crystal  space group  case  functional  remark  result
TiTaCo6  P4/mmm  Zr-for-Ta substitution (ZrTa), substituted fraction x = 1/4  DFT (r2SCAN)  -  density of states within about 0.4 eV of the Fermi energy 0.930 states/eV per atom
Mn4Fe8Co3Ni  I4mm  -  DFT-PBEsol  -  density of states within about 0.4 eV of the Fermi energy 1.044 states/eV per atom; spin polarisation in the vicinity of the Fermi level 20.02 %; maximum site-projected spin moment 2.548 μB; alloy formation enthalpy from the P4mm parent compounds MnFe2Co and MnFe2Ni 1.863 meV/atom
RuCo2PtAl4  Cmmm  neutral Co-on-Pt antisite (CoPt), 32-atom supercell at -1.5% (001) epitaxial strain, {100} in tetragonal indexing  DFT (LDA)  -  density of states within about 0.4 eV of the Fermi energy 0.386 states/eV per atom
ZrTa2C3  C2/m  W substituting for Ta (site 2 of 2), 25% W  DFT-PBEsol  -  density of states within about 0.4 eV of the Fermi energy 0.315 states/eV per atom
W2MoSi6  Fmmm  -  LAK  -  density of states within about 0.4 eV of the Fermi energy 0.086 states/eV per atom
α-Sr2VO4  I4/mmm  Bi-for-vanadium substitution (Bi_V), substituted fraction x = 1/5  DFT (r2SCAN)  -  density of states within about 0.4 eV of the Fermi energy 0.202 states/eV per atom; spin polarisation in the vicinity of the Fermi level 87.51 %; total spin magnetic moment of the cell 3 μB; maximum site-projected spin moment 0.585 μB
TiNbAlC  P-6m2  -  AM05  -  density of states within about 0.4 eV of the Fermi energy 0.346 states/eV per atom
hexagonal close-packed elemental silver  -  neutral Ag interstitial (Ag_i), supercell size: 36 atoms  DFT (LDA)  doubtful: the k-mesh, or the interpolation on it, may be too coarse  density of states within about 0.4 eV of the Fermi energy 0.265 states/eV per atom
HfTiGe2  Pmma  Zr-for-Hf substitution (ZrHf), 12.5% Zr substitution  DFT-PBEsol  -  density of states within about 0.4 eV of the Fermi energy 0.533 states/eV per atom
HfTa3C4  R-3m  B-for-C substitution (BC) (next to 2 Hf and 4 Ta), +3% biaxial strain in the (111) plane, 1/16 doping  DFT-PBE  -  density of states within about 0.4 eV of the Fermi energy 0.312 states/eV per atom
ZrTiTaN3  P3m1  Hf-for-Ta substitution (HfTa), substituted fraction x = 1/4  DFT-PBEsol  -  density of states within about 0.4 eV of the Fermi energy 0.368 states/eV per atom
ThFe4Al8  C2/m  neutral Fe-on-Al antisite (FeAl) (14-fold site), supercell size: 26 atoms  r2SCAN+rVV10  -  density of states within about 0.4 eV of the Fermi energy 0.508 states/eV per atom; spin polarisation in the vicinity of the Fermi level -36.15 %; total spin magnetic moment of the cell 17.77 μB; maximum site-projected spin moment 2.857 μB